Simulation summary

Compound; Case; Functional; Remark; Product-state Cl-Ga distance between the atoms intended to bond [angstrom]
β-Ga2O3(010) slab with a fluorinated surface holding 11.6 F per nm²; "ligand transfer F* + TiCl4 → Cl* + TiFCl3, which hands Cl to a top Ga atom (originally bonded to 3 F and 2 O; already with 2 Cl in place of as many F), 1.37 nm^2 surface supercell"; r2SCAN+rVV10; "the ligand ends on another atom; the surface is metastable, as it has a lower form"; 3.51